{"compound": "Ga3Al3As2PSb3", "space_group": "P31m", "method": "r2SCAN+D3(BJ)", "remark": "doubtful: it includes the strain energy of another functional's geometry", "mixing energy relative to GaAlAsSb and GaAlPSb in the P3m1 structure [meV per atom]": -1.261}